Simulation summary

DFT-r2SCAN run on Si at the coincidence-site-lattice (CSL) interface of Cu(111) and trigonal Ta2N(0001) with Ta termination, site of lowest segregation energy, one solute atom per 0.72 nm², near-coincidence match of 13:9 surface cells, in-plane rotation 13.9°, misfit accommodated by straining Ta2N -1.2% and -1.2% (remark: an idealized interface, with no sites tried inside the Ta2N) finished: distance between the silicon solute and its closest copper neighbor = 2.31 angstrom, distance between the silicon solute and its closest tantalum neighbor = 2.50 angstrom, net atomic charge of the Si solute (Bader) = 0.07 e, silicon solute atomic volume from Voronoi analysis = 10.9 Å³
DFT-r2SCAN run on Si substituting for Al at the (211) twin boundary in θ-CuAl2, energetically preferred site, 0.74 nm² of boundary area per solute atom finished: distance between the silicon solute and its closest copper neighbor = 2.40 angstrom, distance between the silicon solute and its closest aluminum neighbor = 2.63 angstrom, net atomic charge of the Si solute (Bader) = -1.14 e, silicon solute atomic volume from Voronoi analysis = 14.8 Å³
DFT-r2SCAN run on Si at the Σ9 (221)[1-10] symmetric tilt grain boundary in fcc Cu, most stable site, one solute atom per 0.77 nm² finished: distance between the silicon solute and its closest copper neighbor = 2.33 angstrom, net atomic charge of the Si solute (Bader) = 0.13 e, silicon solute atomic volume from Voronoi analysis = 11.3 Å³